formula & space group & system & method & remark & result \\
\hline
MoP & #187 & (112̄0) surface, thickness t = 8.0 Å & DFT-PBEsol & - & electronic DOS in a window of about ±0.2 eV centered on the Fermi energy 0.919 states/eV per atom \\
RuNiSi₄ & - & film with its surfaces parallel to the (101) planes, slab thickness ca. 13 Å, Miller indices {111} referred to the underlying cubic lattice & DFT-r2SCAN & - & electronic DOS in a window of about ±0.2 eV centered on the Fermi energy 0.299 states/eV per atom \\
1T-NiTe₂ & - & (101̄0) surface, thickness t = 16.6 Å & DFT (LDA) & doubtful & electronic DOS in a window of about ±0.2 eV centered on the Fermi energy 0.610 states/eV per atom \\
TaW & #67 & - & DFT (LDA) & - & electronic DOS in a window of about ±0.2 eV centered on the Fermi energy 0.706 states/eV per atom; mean Fermi speed 5.889 10⁵ m/s \\
B1 TiC & - & (110) surface, thickness t = 12.3 Å & DFT (LDA) & - & electronic DOS in a window of about ±0.2 eV centered on the Fermi energy 0.374 states/eV per atom \\
TaAl₃ & - & film with its surfaces parallel to the (100) planes, thickness ~8 Å, Pd replacing the outermost Al atoms & PBEsol+SOC & - & electronic DOS in a window of about ±0.2 eV centered on the Fermi energy 0.833 states/eV per atom \\
EuGe2-type CaSi2 & P-3m1 & (11-20) surface, 7.8 Å film & DFT-PBE & - & electronic DOS in a window of about ±0.2 eV centered on the Fermi energy 0.376 states/eV per atom \\
ordered Hf₀.₅Ti₀.₅Si & #31 & - & DFT-PBE & - & electronic DOS in a window of about ±0.2 eV centered on the Fermi energy 0.265 states/eV per atom \\
ordered ZrS₀.₅SeTe₀.₅ & #6 & freestanding sheet, 2-layer slab & vdW-DF-C09 & doubtful & electronic DOS in a window of about ±0.2 eV centered on the Fermi energy 0.123 states/eV per atom \\
gamma TiAl & - & (110) surface, thickness t = 6.0 Å & DFT (LDA) & - & electronic DOS in a window of about ±0.2 eV centered on the Fermi energy 1.285 states/eV per atom \\
ZrB12 & Fm-3m & (001) surface, 3.7 Å film & DFT-PBE & - & electronic DOS in a window of about ±0.2 eV centered on the Fermi energy 0.497 states/eV per atom \\
rock-salt HfN & Fm-3m & (001) surface, 6.7 Å film & DFT-PBEsol & - & electronic DOS in a window of about ±0.2 eV centered on the Fermi energy 0.315 states/eV per atom \\